{"compound": "GdCoTeO₆", "space_group": "#163", "method": "r²SCAN+U", "V_zz(Gd) [×10²¹ V/m²]": -13.2, "asymmetry parameter of the electric field gradient at Gd": 0.00, "Gd quadrupolar coupling magnitude [MHz]": 405, "highest zero-field quadrupole resonance frequency of the Gd nuclei [MHz]": 202, "V_zz(Co) [×10²¹ V/m²]": -0.026, "asymmetry parameter of the electric field gradient at Co": 0.00}
{"compound": "Pd8GeSb2", "space_group": "C2/m", "method": "r2SCAN", "V_zz(Ge) [×10²¹ V/m²]": -5.87, "asymmetry parameter of the electric field gradient at Ge": 0.36, "Ge quadrupolar coupling magnitude [MHz]": 27.8, "highest zero-field quadrupole resonance frequency of the Ge nuclei [MHz]": 4.59, "V_zz(Sb) [×10²¹ V/m²]": 3.61, "asymmetry parameter of the electric field gradient at Sb": 0.44}
{"compound": "thorium silver phosphide ThAg₂P₂", "space_group": "#164", "method": "r2SCAN", "V_zz(Th) [×10²¹ V/m²]": 11.5, "asymmetry parameter of the electric field gradient at Th": 0.00, "Th quadrupolar coupling magnitude [MHz]": 866, "highest zero-field quadrupole resonance frequency of the Th nuclei [MHz]": 260, "V_zz(Ag) [×10²¹ V/m²]": 0.86, "asymmetry parameter of the electric field gradient at Ag": 0.00}
{"compound": "Hf₅Rh₄Zn intermetallic", "space_group": "#123", "method": "r2SCAN", "V_zz(Zn) [×10²¹ V/m²]": 2.27, "asymmetry parameter of the electric field gradient at Zn": 0.00, "Zn quadrupolar coupling magnitude [MHz]": 6.71, "highest zero-field quadrupole resonance frequency of the Zn nuclei [MHz]": 2.01}